Computed values

When a (10-10)-oriented surface of Ca2PbBr6 (P-31m) (film thickness 12.6 Å) is calculated with DFT-HSE06, the theoretical energy gap is 4.64 eV. When a Sn_Co center in double perovskite Sr2CoNbO6 (Fm-3m) (1 of 4 replaced) is calculated with DFT-HSE06 (remark: doubtful: the run may have ended in a false, metastable or unconverged electronic or spin state), the theoretical maximum gap around the Fermi energy is 2.319 eV, the theoretical E_gap (HOMO-LUMO) is 0.000 eV, the M_tot per cell is 7 Bohr magnetons and the maximum spin magnetic moment on a single atom is 2.401 Bohr magnetons. We ran r2SCAN+D3(BJ)-ATM on a neutral Hf_V center (site 2 of 2) in HfV6Ga6 (Immm) (26-atom cell, μ_i = μ_i(pure element)) and found that its formation energy is 0.93 eV. When ScCu5Ga6Si (Cm) (near pair) is calculated with r2SCAN+D3(BJ)-ATM+SOC, the DOS within ~0.4 eV of E_F is 0.253 states/eV per atom. When a (100)-oriented surface of CuCd2InS4 (I-42m) (film thickness 14.1 Å) is calculated with vdW-DF2, the ionization potential is 5.27 eV. When a Mn_Ni center (next to 12 Ni) in Ni7Sn (Fm-3m) (1 of 28 replaced) is calculated with DFT-PBEsol (remark: doubtful), the M_tot per cell is 10.94 Bohr magnetons. When a neutral Hf_Ti center (next to 1 Hf, 6 In and 5 Ti) in Hf2Ti4In3 (C2/m) (27-atom cell, μ_i = μ_i(pure element)) is calculated with MS-B86bl (remark: doubtful: it includes the strain energy of another functional's geometry), the formation energy is 0.00 eV. When the (110) surface of Ni3Ga2Al (P4/mmm) (6.1 Å film) is calculated with r2SCAN+rVV10, the E_vac − E_F is 4.85 eV.